Simulation summary

IrAlF6 in R-3 was studied in PBEsol (remark: without LO-TO splitting), where its top zone-centre optical mode equals 661 cm^-1.

Within non-SCC DFTB+LJ (tight binding), C18H12F4 in P-1 (+2% uniaxial strain along [010]) (remark: doubtful) is found to have a hole effective mass mh* harmonically averaged over directions of 3.093 mₑ.

InAlO3 in R3c, No. 161 (-1% biaxial strain in the (0001) plane) was studied in PBEsol, where its electron effective mass equals 0.29 mₑ.

Ta5Cr3 in P4/mmm, No. 123 was studied in PET-OMat-S (machine-learned potential), where its VRH shear modulus G equals 57.64 GPa, its polycrystalline Young's modulus (Hill) equals 158.2 GPa, its c11 equals 328.4 GPa, its c12 equals 147.0 GPa, its c13 equals 146.2 GPa and its c33 equals 323.4 GPa.

Within PBEsol, V2Pd3 in I4/mmm, No. 139 is found to have a V/N of 13.8 Å^3/atom.

CmPt2 in Fd-3m, No. 227 was studied in HSE06, where its electronic DOS in a window of about ±0.2 eV centered on the Fermi energy equals 0.312 states/eV per atom, its electron spin polarization in an energy window around EF equals 27.43 % and its max. atomic spin moment ms equals 6.933 μB.

Y2FeC2 in C2/m (+1.5% biaxial strain in the (001) plane) was studied in PET-OMat-S (machine-learned potential), where its V/N equals 15.9 Å^3/atom.

Mg3Y2Lu2Co2 in C2/m, No. 12 (C2/m order with 42% unlike pairs) was studied in r2SCAN, where its V/N equals 23.1 Å^3/atom.

Within PET-OMat-S (machine-learned potential), Y2SnC in P63/mmc, No. 194 (-2.4% uniaxial strain along [11-20]) is found to have a V/N of 22.2 Å^3/atom.

Cd3GeO4 in P1, No. 1 was studied in PBEsol, where its formation enthalpy equals -1.13 eV atom⁻¹.

Within PBEsol, W2Pd2AgAu in Imma is found to have an electronic DOS in a window of about ±0.4 eV centered on the Fermi energy of 0.448 states/eV per atom.

Within LDA, MnTiVTe4 in Cm (remark: not the ground state) is found to have a magnetic moment per atom of 0.64 Bohr magnetons per atom.